DFT results

LiLa2NbO6 in P21/c by r²SCAN => mean Bader effective charge Q_B of Li 0.91 e, mean Bader effective charge Q_B of La 2.16 e, mean Bader effective charge Q_B of Nb 2.80 e, mean Bader effective charge Q_B of O -1.34 e
ZrMnAgS4 in Imma by r²SCAN => nearest-neighbour Mn–S distance 2.40 Å, nearest-neighbour Ag–S distance 2.48 Å, nearest-neighbour Zr–S distance 2.54 Å
arsenopyrite-type rhodium diantimonide by r²SCAN+SOC => spin-orbit-induced spin splitting in the valence band 0.00 meV, k-linear spin-splitting coefficient of the valence band 0.00 eV Å, SOC-induced conduction-band spin splitting 0.00 meV, spin-splitting parameter α of the conduction band 0.00 eV Å
KTl2OsCl8 in P2/m by r²SCAN+rVV10 => hole effective mass at 8° from the c axis 0.61 m_0, hole effective mass along the b axis 2.3 m_0, hole effective mass at 8° from the a* axis 2.7 m_0